First-principles data

Ac1 Nb2 O7 Tl1 (P4/mmm, tetragonal) by DFT-r2SCAN → distance to the next valence band 0.00 eV